Calculated properties

Calculations on a Ga atom (in C2H6Ga; bonded to 2 C, and to Cl of the surface) of reacted GaMe3 (split into C2H6ClGa (with Cl from the slab, with no bond to the surface) and CH3 (on Si)) on α-cristobalite SiO$_2$(101) at a surface chlorine coverage of 4.9 nm⁻² (coverage 0.61 per nm²) with r2SCAN ΔSCF on r2SCAN+rVV10 geometries (remark: not checked against measurements; other products may be lower) yield a Ga 2p3/2 binding energy shift relative to Ga bonded to 3 C in gas-phase trimethylgallium of 0.30 eV, a ground-state (initial-state) contribution to the Ga 2p3/2 binding-energy shift relative to Ga bonded to 3 C in gaseous GaMe3 of 1.05 eV and a screening contribution to the Ga 2p3/2 binding-energy shift relative to gas-phase TMGa (Ga bonded to 3 C) of -0.75 eV.
Calculations on the gas-phase reaction WOCl4(PH3) → WOCl4 + PH3 with a collision-limit estimate on CCSD(T)//PBE0-D3(BJ) (remark: not checked against measurements; at the collision or kT/h limit) yield a log10 of an upper bound on the high-pressure rate constant in s⁻¹ at 300 °C of 13.1.
Calculations on a defect pair of Al at the Zn position and an interstitial H atom ($\mathrm{Al_{Zn}}$–$\mathrm{H_{i}}$) in zincblende ZnS (F$\bar{4}$3m, cubic) (charge 0, C3v symmetry, local vibrational mode: the 2nd highest of 5, a bend or wag of H across its bond to Al, 2-fold degenerate) with r2SCAN yield a H→D isotope shift of the defect's harmonic vibrational frequency of -255.0 cm^-1 and a harmonic H/D frequency ratio with the defect's H replaced by D of 1.392.
Calculations on a bilayer of WSiGeN4 (N-Ge-N-W-N-Si-N from the bottom) on MoSi2N4 in AbBcBbA CaAbAaC stacking (sites lettered from the bottom, anions in capitals, strained to a common lattice) with rev-vdW-DF2 (remark: not checked against measurements) yield a VBM energy with the top-side vacuum level set to zero of -5.013 eV and a conduction-band minimum (CBM) measured from the upper-surface vacuum level of -3.483 eV.
Calculations on the aqueous cleavage of the Si-N bond of the silicon oxynitride cluster model Si(OSiH$_3$)(NH$_2$)$_2$-NHSiH$_3$ by HF$_2$⁻ with NH$_4$⁺ (3 further explicit waters, etchant at 1 mol/L, its parts already together, associative path) with ωB97M-V/SMD//B3LYP-D4 (remark: this method missed its lab check; the change with temperature is unreliable; probably overstates the barrier, as another protonated group would leave first; another path, with a much lower barrier, may be taken instead; ωB97M-V's Si-N barriers are far below those from measured etch rates) yield an activation free energy at 80 °C (largest rise from the reactants or any earlier minimum) of 52.8 kJ mol⁻¹ and a log10 of the reaction rate per bond in 1/s from the Eyring equation at 80 °C with the preassociated etchant complex at 1 M of 5.1.
Calculations on the loss of one H atom from adsorbed HCOOH to the Mo(321) surface, leaving HCOO* and H*, at a C$_6$H$_6$ precoverage of 1.2 per nm² (1.67 nm² cell) with RPBE//rev-vdW-DF2 yield an E$_a$ from the adsorbed reactant of 0.92 eV and a reverse E$_a$ relative to isolated adsorbed products of 2.30 eV.
Calculations on the reaction Zr* + 4 F* + 3 SiCl4(g) → Zr vacancy + ZrFCl3(g) + 3 SiFCl3(g) at a top Zr atom (originally bonded to 6 F; already out on the surface, 6.4 Å from its lattice site) on fluorinated m-ZrO$_2$($\bar{1}$11), F areal density 18.0 × 10¹⁴ cm⁻² (in a rebuilt form of the surface, 1.33 nm² cell) with r2SCAN+rVV10 (remark: this method missed its lab check on which materials etch; the surface has many rebuilt forms, and lower ones may exist; the surface is metastable, as it has a lower form) yield a net reaction energy per atom removed of 1.49 eV.
With PBEsol + Boltzmann transport, we obtain for Sn$_4$Ni$_3$ (C2/m, monoclinic) (remark: the same calculation in r2SCAN missed its lab check) a xx component of the phonon-limited resistivity tensor at T = 373 K, a direction of 23.1 micro-ohm cm, a phonon-limited resistivity at 373 K, yy component, along b of 11.1 micro-ohm cm, a zz component of the phonon-limited resistivity tensor at 373 K of 20.6 micro-ohm cm, a phonon-limited resistivity at 373 K, xz component of 7.71 micro-ohm cm and an average electrical resistivity over crystal directions at 373 K, phonon scattering only of 15.4 micro-ohm cm.
With RPBE//r2SCAN+rVV10, we obtain for the reaction O-H* + Sn(iPr)(NMe2)3 → O-Sn(iPr)(NMe2)2* + HNMe2 (first ligand exchange) on hydroxylated rutile SnO2(110), with 4.7 terminal OH and 4.7 bridging OH per nm² (1.29 nm² cell) (remark: r2SCAN+rVV10 missed its lab check on barriers; a barrierless path may exist; a lower path may exist; sensitive to the slab's thickness) an energy barrier measured from the adsorbed state of 0.09 eV and a transition state energy with respect to the isolated reactants of 0.67 eV.
Calculations on the reaction Zr(HCOO)2* + F* + HCOOH(g) → Zr(HCOO)3* + HF(g) at the added Zr atom (originally bonded to 6 F) on β-ZrF$_4$(100) carrying one extra ZrF$_4$ formula unit (1.54 nm² cell) with rev-vdW-DF2//r2SCAN+rVV10 (remark: not checked against measurements) yield a reaction energy of ligand uptake of -0.08 eV.
With TASK, we obtain for a Se vacancy with added NH near the interface of amorphous HfO2 on monolayer WSe2 (1.6 Å into the monolayer WSe2 from interface 1) (remark: one site in one model; a metastable level in HSE06; the passivant doesn't stay bonded at the defect; the same calculation in HSE06 missed its lab check) a trap energy above the valence band of 1L WSe$_2$, -1/-2 transition of 1.28 eV.
With HSE06 (partly with r2SCAN force constants) + T-matrix and Boltzmann transport, we obtain for an interstitial W atom ($\mathrm{W_{i}}$) in cubic BAs (F$\bar{4}$3m, cubic) (neutral, 1e20 defects/cm³) (remark: the same calculation in r2SCAN missed its lab check; from a small supercell, whose images affect the defect strongly) a phonon thermal conductivity at 300 K with mean free paths limited to 20 nm by boundary scattering of 13.2 W/m·K, a phonon thermal conductivity at 300 K with mean free paths limited to 100 nm by boundary scattering of 24.2 W/m·K and a phonon thermal conductivity at 300 K with mean free paths limited to 1000 nm by boundary scattering of 35.7 W/m·K.
With r2SCAN, we obtain for an extra Sr atom in hydrogenated amorphous silicon carbide (SiC:H) with 42% H (Fermi level at mid-gap) (remark: not checked against measurements; the glass is a bond-switching model; no lower charge was tried) a lowest-energy charge state of 0.00 e.
Calculations on a Zn atom (bonded to 5 O; 3.97 Å from the defect) at an O vacancy holding two H (charge +2; as one H on metal and a hydroxyl; the missing O was bonded to 1 Ga and 3 Zn; nearest metals Ga at 1.7 Å, Zn at 2.1 Å, Zn at 2.3 Å, Zn at 2.9 Å and Ga at 3.4 Å) in amorphous Ga-Zn oxide (Ga:Zn = 1:2) with r2SCAN (remark: not checked against measurements; a learned potential made the glass; without the cell's charged background, about 0.2 eV higher per unit of positive charge; with the core hole its sign may differ) yield an initial-state Zn 1s core-level shift (CLS) from the mean Zn binding energy in the defect-free film of 0.23 eV and a Zn 1s binding energy shift in the initial-state approximation, relative to the same atom without the defect of 0.03 eV.
Calculations on adsorbed atomic Br on the (0001) surface of Ru (P63/mmc) (unreconstructed, with the B step (close-packed, with a triangular microfacet), on the vicinal (01-19) surface with terraces 10.5 Å wide on average, between A and B steps in turn, one Br per 8.1 Å of step, with Br at the step, in an fcc hollow, bonded to 2 Ru of the step's edge and 1 Ru of the terrace) with PBEsol (remark: not checked against measurements) yield an energy relative to the most stable terrace site of -0.22 eV.
With RPBE, we obtain for migration of Cu along a Σ3 [1$\bar{1}$0](112) symmetric tilt grain boundary in fcc-Rh (remark: the same calculation in r2SCAN missed its lab check) a sum of migration energy along [1$\bar{1}$0] and any defect formation energy of 2.23 eV, a sum of migration energy along [11$\bar{1}$] and any defect formation energy of 2.30 eV, a change in diffusion activation energy from bulk to boundary (direction of lowest activation energy) of -0.98 eV and an E$_a$,gb(min) − E$_a$,bulk + ΔE$_{seg}$ of -1.10 eV.
Calculations on the gas-phase ion-pair formation e⁻ + Ta(CH2SiMe3)Cl4 → Ta(CH2SiMe3)Cl3⁺ + Cl⁻ + e⁻ with r2SCAN-D4//ωB97X-D3(BJ) (remark: not checked against measurements) yield a thermochemical reaction threshold ΔE(0 K) of 6.73 eV.
With r2SCAN+rVV10, we obtain for the reaction NH3(g) → NH2* + H* (dissociative adsorption; NH2 goes to the In atom and H to the P atom) at the two atoms of one dimer (bare In and bare P) on clean InP(001)-2×4 mixed-dimer model (2.77 nm² cell) (remark: charges from the smooth valence density) a QTAIM charge on the reacting In atom at the transition state of 0.65 e, a QTAIM charge on the reacting P atom at the transition state of -0.71 e, a QTAIM charge on the reacting N atom at the transition state of -1.33 e and a QTAIM charge on the reacting H atom at the transition state of 0.12 e.
With r2SCAN on r2SCAN+rVV10 geometries, we obtain for a surface Zr atom (bonded to 6 O, and to N of the adsorbate; 1.0 Å below the adsorbate-free surface's top heavy atom) beside the adsorbed product of the step O-H* + O-Hf(NEtMe)3* → (O)2Hf(NEtMe)2* + HNEtMe (earlier: Hf(NEtMe)4 binds at O-H and loses NEtMe as HNEtMe) on hydroxylated monoclinic ZrO2(001), with 7.5 bridging OH per nm² (coverage 0.93 per nm²) (remark: the product may have lower forms) a Bader charge on Zr in the ground state of 2.64 e and an atoms-in-molecules (AIM) charge on Zr with the core vacancy present and its charge counted of 2.67 e.
Calculations on Ta diffusing interstitially in NbSi$_2$ (P6$_2$22, hexagonal) with r2SCAN yield a net atomic charge of Ta from Bader analysis, lowest-energy state of 0.87 e, a local magnetic moment on Ta in the most stable configuration of 0 μ_B, a relaxation volume in the lowest-energy state of 22.5 Å^3, a shortest Ta–Si interatomic distance in the most stable configuration of 2.57 Å and a shortest Ta–Nb interatomic distance in the most stable configuration of 2.59 Å.
With r2SCAN + harmonic transition-state theory, we obtain for a Ge dangling bond (backed by two Ge and one O) near the interface of HfO2 on Ge(001) (0.4 Å into the Ge from interface 2, the lower (001) face of Ge against HfO2, total charge -1, reaction: Ge-H + H in a bond of the channel → bare Ge + H2) (remark: one path at one site in one model; the bonds that change differ from those named; may include a change elsewhere in the stack; an end point may not be fully relaxed; the products have a lower arrangement; only H's modes are counted; no tunnelling; not checked against measurements) a k$_H$/k$_D$ for the reverse reaction at 125 °C of 3.6 and a k$_H$/k$_D$ for the reverse reaction at 400 °C of 2.6.
With RPBE//rev-vdW-DF2, we obtain for RhF6 adsorbed on Si-terminated MnP-type RhSi(011) (axes b < a < c) precovered with 7.6 CH3 per nm² (1.58 nm² cell) (remark: the same calculation in rev-vdW-DF2 missed its lab check on clean surfaces; the layer rearranges into a higher form than its reference, and a lower one may exist; it may split as it lands; the search may have missed a lower arrangement of the layer) a change in adsorption energy relative to the clean surface (positive = weaker binding) of 2.71 eV.
With RPBE//r2SCAN+rVV10, we obtain for the reaction SnH3* + H* → SnH2* + H2(g) (elimination from an adsorbed fragment; the group's H leaves with the other site's H) at two bonded surface atoms (Ge-SnH3 and Ge-H) on otherwise H-covered Si(110) (1.25 nm² cell) (remark: not checked against measurements) a ΔE (reaction, separated products, best site found) of 0.92 eV.
With rev-vdW-DF2 on r2SCAN+rVV10 geometries, we obtain for one F atom on free-standing graphene with a divacancy whose 4 rim atoms are replaced by N (where it lands) (remark: the spin state depends on the k-mesh) a magnetic moment from the integrated net spin density of 0.90 μ_B.
With r2SCAN, we obtain for IrO$_2$ (P4$_2$/mnm, tetragonal) (rutile-type structure, in shear on (110) along [001], other stresses relaxed) a change in volume when sheared to 21% strain of 0.0 %, a change in volume when sheared to 24.5% strain of 0.2 % and a change in volume when sheared to 28% strain of 0.6 %.
Calculations on layered hexagonal GaN co-doped with 16.7 cat% Mg and 16.7 cat% Si, held flat (clamped to the wurtzite phase's (0001) plane at +2% biaxial strain, one quasi-random Ga32Mg8Si8N48 cell) with LDA (remark: not checked against measurements) yield a ΔE relative to the wurtzite film of 417.8 meV per formula unit.
With HSE06, we obtain for Cu on Y's site in cubic Y2O3 (Ia-3) (on the Y site with 6 O neighbours at a mean 2.28 Å, net spin 2 μB at charge +2 and 1 μB at charge +1) (remark: the same atoms are lower as another defect; the host also self-traps holes; such energies were too low in their lab check) an E$_{abs}$ for hole photoemission to the valence band from q = +2 (vertical) of 1.56 eV.
With HSE06, we obtain for a defect pair of Lu at the Hf position and an interstitial Cu atom ($\mathrm{Lu_{Hf}}$–$\mathrm{Cu_{i}}$) in monoclinic HfO$_2$ (P2$_1$/c, monoclinic) (charge -1, spin 1/2, about C1 symmetry, nucleus: Cu with 4 O at 1.96 to 2.34 Å, 3 Hf at 2.59 to 2.74 Å and 1 Lu at 2.64 Å, part of the defect and with the most spin) (remark: this charge is never the stable one) a net spin within the atom's Voronoi cell of 0.264 electrons, a N$_s$↑ − N$_s$↓ in the atom's PAW sphere of 0.072 electrons, a net p-electron spin within the atom's projector augmented-wave sphere of 0.033 electrons and an integrated d spin density inside the atomic PAW sphere of 0.013 electrons.
With r2SCAN, we obtain for manganese at a substitutional site in diamond (carbon) (net spin 2 μB at charge +1 and 1 μB at charge 0) (remark: such values missed their lab check) a full width at half maximum of the emission band at 0 K for electron capture at charge +1 of 0.19 eV and a free-to-bound emission linewidth at 0 K (hole capture in charge state 0) of 0.18 eV.
Calculations on La/W co-substituted anatase TiO$_2$ with 2 La and 1 W on the Ti sublattice per 16 f.u. (lowest arrangement found, stress-free, space group P1, the ideal anatase cell's axes a ≤ b) with r2SCAN+rVV10 (remark: not checked against measurements) yield a unit-cell dimension a of 3.767 Å, a b-axis length of 3.849 Å, a lattice parameter c of 10.338 Å, a unit-cell volume per formula unit (V/Z) of 37.47 Å^3 and a max(abs(α − 90°), abs(β − 90°), abs(γ − 90°)) of 0.7 °.
Calculations on Al migration by the vacancy mechanism in Ni3Si (Pm-3m) (on Ni's site, paired with a vacancy of Ni) with r2SCAN (remark: not checked against measurements; an upper bound; activation energies built on it missed their lab check) yield an activation energy for migration in three dimensions of 1.12 eV and an energy of the highest solute–vacancy exchange transition state above the lowest-energy solute–vacancy pair of 0.86 eV.
Calculations on an ordered monolayer of the aminosilane C16H34F3NSi (O-H* + R-SiMe2(NMe2) → O-SiMe2R* + HNMe2, R = 12,12,12-trifluorododecyl) on fully OH-capped 4H-SiC(0001) surface, one OH per topmost Si (2.04 molecules per nm², 1 per cell) with BEEF-vdW on rev-vdW-DF2 geometries (remark: not checked against measurements; on the hexagonally stacked one of this polytype's two terraces; the reference surface relaxed to a lower form) yield a ΔE$_{rxn}$ per molecule (vs uncoated surface + gas, negative if favourable) of -0.84 eV.